Relaxed structures from a DFT study of Ag substituting for Ir at the Σ3 (112)[1-10] symmetric tilt grain boundary in CsCl-type IrAl

They can include metastable forms and reference structures, such as a clean host or a free molecule. Learned potentials proposed many of the starting structures, and made any amorphous part.

A slab (AgAl80Ir79), relaxed in r2SCAN with the first 24 atoms held:
160
Lattice="8.4672 5.1851 0 -8.4672 5.1851 0 0 0 36.31" pbc="T T F"
Al -0.002 0.932 17.431
Ir -4.236 3.514 17.407
Ir -0.002 3.514 17.407
Ir 4.231 3.514 17.407
Al -4.236 6.117 17.431
Al -0.002 6.117 17.431
Al 4.231 6.117 17.431
Ir -0.002 8.699 17.407
Ir -2.119 1.817 18.763
Ir 2.114 1.817 18.763
Al -6.353 4.407 18.77
Al -2.119 4.407 18.77
Al 2.114 4.407 18.77
Al 6.348 4.407 18.77
Ir -2.119 7.002 18.763
Ir 2.114 7.002 18.763
Al -0.002 0.924 20.101
Ir -4.236 3.503 20.126
Ir -0.002 3.503 20.126
Ir 4.231 3.503 20.126
Al -4.236 6.109 20.101
Al -0.002 6.109 20.101
Al 4.231 6.109 20.101
Ir -0.002 8.688 20.126
Al -6.35 5.966 6.5
Al -2.117 5.966 6.5
Al 2.117 5.966 6.5
Al 6.351 5.966 6.5
Ir -2.118 3.37 6.652
Ir 2.115 3.37 6.652
Ir -2.118 8.555 6.652
Ir 2.115 8.555 6.652
Al -4.236 4.299 7.506
Al -0.003 4.299 7.506
Al 4.231 4.299 7.506
Al -0.003 9.484 7.506
Ir 0 1.657 7.676
Ir -4.234 6.843 7.676
Ir 0 6.843 7.676
Ir 4.233 6.843 7.676
Al -2.12 2.575 8.923
Al 2.114 2.575 8.923
Al -2.12 7.76 8.923
Al 2.114 7.76 8.923
Ir -6.354 5.171 8.963
Ir -2.121 5.171 8.963
Ir 2.113 5.171 8.963
Ir 6.346 5.171 8.963
Al -0.004 0.876 10.071
Al -4.237 6.061 10.071
Al -0.004 6.061 10.071
Al 4.23 6.061 10.071
Ir -4.238 3.475 10.155
Ir -0.005 3.475 10.155
Ir 4.229 3.475 10.155
Ir -0.004 8.66 10.155
Al -6.354 4.333 11.35
Al -2.12 4.333 11.35
Al 2.113 4.333 11.349
Al 6.347 4.333 11.349
Ir -2.121 1.738 11.372
Ir 2.112 1.738 11.372
Ir -2.121 6.923 11.372
Ir 2.112 6.923 11.372
Ir -0.004 0.031 12.587
Al -4.237 2.62 12.553
Al -0.004 2.62 12.553
Al 4.23 2.62 12.553
Ir -4.238 5.216 12.587
Ir -0.004 5.216 12.587
Ir 4.229 5.216 12.587
Al -0.004 7.805 12.553
Ir -2.121 3.487 13.798
Ir 2.113 3.487 13.798
Al -6.354 6.077 13.803
Al -2.12 6.077 13.803
Al 2.113 6.077 13.803
Al 6.347 6.077 13.803
Ir -2.121 8.672 13.798
Ir 2.113 8.672 13.798
Ir -0.003 1.771 14.999
Al -4.237 4.363 15.018
Al -0.003 4.363 15.018
Al 4.23 4.363 15.018
Ir -4.237 6.956 14.999
Ir -0.003 6.956 14.999
Ir 4.23 6.955 14.999
Al -0.003 9.548 15.018
Ir -6.353 5.231 16.248
Ir -2.12 5.231 16.248
Ir 2.114 5.231 16.248
Ir 6.348 5.231 16.249
Al -2.12 2.633 16.272
Al 2.114 2.633 16.272
Al -2.119 7.818 16.272
Al 2.115 7.818 16.272
Al -2.119 2.625 21.267
Al 2.114 2.626 21.27
Ir -6.353 5.226 21.28
Ir -2.12 5.227 21.278
Ir 2.114 5.226 21.282
Ir 6.348 5.225 21.281
Al -2.12 7.811 21.27
Al 2.114 7.81 21.268
Ir -0.003 1.753 22.534
Al -4.237 4.349 22.512
Al -0.003 4.348 22.513
Al 4.23 4.348 22.512
Ir -4.237 6.939 22.537
Ir -0.004 6.937 22.534
Ir 4.231 6.938 22.529
Al -0.004 9.533 22.513
Ir -2.121 3.483 23.722
Ir 2.113 3.483 23.732
Al -6.354 6.068 23.748
Al -2.121 6.068 23.748
Al 2.113 6.068 23.749
Al 6.348 6.068 23.749
Ir -2.123 8.668 23.732
Ir 2.113 8.667 23.723
Ir -0.001 0 24.947
Ir -4.238 5.185 24.944
Ir -0.009 5.186 24.946
Ir 4.229 5.184 24.945
Al -4.237 2.594 24.956
Al -0.003 2.596 24.966
Al 4.229 2.6 24.976
Al -0.005 7.78 24.966
Ir -2.123 1.736 26.161
Ir 2.118 1.737 26.168
Al -6.349 4.325 26.234
Al -2.126 4.325 26.233
Al 2.118 4.326 26.24
Al 6.342 4.326 26.24
Ir -2.129 6.922 26.168
Ir 2.114 6.922 26.16
Ir -4.238 3.428 27.337
Ir -0.015 3.44 27.347
Ir 0.007 8.625 27.346
Al -0.009 0.838 27.386
Ir 4.229 3.385 27.403
Al -4.237 6.003 27.418
Al 0 6.023 27.385
Al 4.229 6.014 27.386
Ir -6.325 5.124 28.639
Ir -2.15 5.123 28.639
Ir 2.11 5.09 28.641
Ir 6.35 5.086 28.64
Al -2.089 7.74 28.748
Al -2.11 2.553 28.811
Al 2.082 2.558 28.75
Al 2.106 7.739 28.814
Ir 0.002 1.63 29.656
Ir -0.006 6.815 29.655
Ir 4.232 6.841 29.654
Al -4.237 4.153 29.769
Al -0.015 4.226 29.819
Al 4.229 4.349 29.806
Al 0.007 9.411 29.817
Ag -4.236 6.771 29.96

A slab (AgAl80Ir79), relaxed in r2SCAN with the first 24 atoms held:
160
Lattice="8.4672 5.1851 0 -8.4672 5.1851 0 0 0 36.31" pbc="T T F"
Al -0.002 0.932 17.431
Ir -4.236 3.514 17.407
Ir -0.002 3.514 17.407
Ir 4.231 3.514 17.407
Al -4.236 6.117 17.431
Al -0.002 6.117 17.431
Al 4.231 6.117 17.431
Ir -0.002 8.699 17.407
Ir -2.119 1.817 18.763
Ir 2.114 1.817 18.763
Al -6.353 4.407 18.77
Al -2.119 4.407 18.77
Al 2.114 4.407 18.77
Al 6.348 4.407 18.77
Ir -2.119 7.002 18.763
Ir 2.114 7.002 18.763
Al -0.002 0.924 20.101
Ir -4.236 3.503 20.126
Ir -0.002 3.503 20.126
Ir 4.231 3.503 20.126
Al -4.236 6.109 20.101
Al -0.002 6.109 20.101
Al 4.231 6.109 20.101
Ir -0.002 8.688 20.126
Ag 4.23 7.249 5.506
Al -6.33 5.999 6.52
Al -2.144 6 6.519
Al 2.018 5.971 6.484
Al 6.44 5.969 6.484
Ir -2.119 3.371 6.622
Ir 2.11 8.556 6.622
Ir 2.149 3.421 6.674
Ir -2.156 8.603 6.673
Al -0.005 4.29 7.53
Al -0.004 9.474 7.532
Al -4.24 4.246 7.561
Al 4.23 4.301 7.633
Ir 0.012 1.674 7.692
Ir -4.237 6.831 7.699
Ir -0.022 6.856 7.695
Al -2.201 2.55 8.878
Al 2.114 2.577 8.938
Al 2.19 7.737 8.877
Al -2.124 7.763 8.938
Ir -6.365 5.164 8.959
Ir -2.113 5.163 8.958
Ir 2.115 5.191 8.963
Ir 6.34 5.191 8.963
Al 4.229 6.101 9.972
Al -0.006 0.863 10.081
Al -0.004 6.048 10.082
Al -4.239 6.062 10.084
Ir -0.031 3.45 10.156
Ir -4.239 3.471 10.152
Ir 4.228 3.49 10.168
Ir 0.02 8.636 10.155
Al -6.348 4.328 11.349
Al -2.128 4.327 11.349
Al 2.101 4.329 11.344
Al 6.358 4.329 11.344
Ir -2.134 1.727 11.37
Ir 2.112 1.735 11.375
Ir -2.121 6.919 11.373
Ir 2.124 6.913 11.369
Ir -0.003 0.022 12.584
Al -4.238 2.614 12.553
Al -0.012 2.61 12.55
Al 4.229 2.62 12.561
Ir -4.238 5.22 12.599
Ir -0.007 5.207 12.583
Ir 4.229 5.207 12.585
Al 0.004 7.795 12.55
Ir -2.121 3.482 13.797
Ir 2.107 3.482 13.799
Al -6.354 6.075 13.805
Al -2.121 6.075 13.805
Al 2.118 6.072 13.794
Al 6.342 6.071 13.794
Ir -2.116 8.666 13.798
Ir 2.114 8.668 13.797
Ir -0.006 1.765 14.998
Al -4.237 4.362 15.019
Al -0.003 4.359 15.017
Al 4.23 4.363 15.011
Ir -0.001 6.949 14.997
Ir -4.238 6.958 15.006
Ir 4.23 6.954 15
Al -0.004 9.543 15.017
Ir -6.355 5.229 16.248
Ir -2.119 5.228 16.248
Ir 2.115 5.23 16.248
Ir 6.347 5.23 16.247
Al -2.12 2.631 16.27
Al 2.113 2.632 16.27
Al -2.118 7.818 16.27
Al 2.114 7.816 16.27
Al -2.12 2.627 21.268
Al 2.115 2.627 21.269
Ir -6.353 5.228 21.278
Ir -2.119 5.228 21.278
Ir 2.114 5.228 21.278
Ir 6.348 5.228 21.278
Al -2.12 7.812 21.269
Al 2.114 7.811 21.269
Ir -0.003 1.754 22.534
Al -4.237 4.35 22.512
Al 4.23 4.35 22.512
Al -0.003 4.35 22.512
Ir -4.237 6.938 22.534
Ir -0.003 6.939 22.534
Ir 4.23 6.939 22.534
Al -0.003 9.535 22.512
Ir -2.121 3.487 23.723
Ir 2.112 3.487 23.723
Al -6.354 6.07 23.748
Al -2.12 6.069 23.748
Al 2.114 6.07 23.748
Al 6.347 6.07 23.748
Ir -2.121 8.672 23.723
Ir 2.112 8.672 23.723
Ir -4.238 5.186 24.944
Ir -0.004 5.186 24.944
Ir 4.229 5.186 24.944
Ir 8.463 5.186 24.944
Al -4.237 2.6 24.966
Al -0.003 2.6 24.966
Al 4.23 2.599 24.966
Al -0.003 7.785 24.966
Ir -2.121 1.741 26.157
Ir 2.113 1.741 26.157
Al -6.354 4.328 26.24
Al -2.12 4.328 26.24
Al 2.113 4.328 26.24
Al 6.347 4.328 26.24
Ir -2.121 6.926 26.157
Ir 2.113 6.926 26.157
Al -0.003 0.839 27.388
Ir -4.237 3.435 27.351
Ir -0.004 3.436 27.351
Ir 4.23 3.435 27.351
Al -4.236 6.024 27.388
Al -0.003 6.024 27.388
Al 4.231 6.024 27.388
Ir -0.004 8.621 27.351
Ir -6.35 5.106 28.639
Ir -2.117 5.106 28.639
Ir 2.117 5.106 28.639
Ir 6.351 5.107 28.639
Al -2.119 2.563 28.804
Al 2.114 2.563 28.804
Al -2.119 7.748 28.804
Al 2.114 7.748 28.804
Ir -0.001 1.633 29.66
Ir -4.234 6.818 29.66
Ir -0.001 6.818 29.66
Ir 4.233 6.818 29.66
Al -4.233 4.229 29.813
Al 0.001 4.229 29.813
Al 4.234 4.229 29.813
Al 0.001 9.414 29.813
